the study of a defect (r2SCAN, against HSE06's band edges) predicts that the point defect Fe_Bi in alpha-Bi2O3 (space group P2_1/c) has a defect's formation energy in mid-gap, under the growth that favours it of 1.17 eV.
the study of a defect (r2SCAN, against HSE06's band edges) gives interstitial Cd in Cu2CdGeSeS3 (space group Cm) a defect's formation energy in mid-gap, under the growth that favours it of 3.01 eV and an interstitial's formation energy in mid-gap, from its element of 1.96 eV.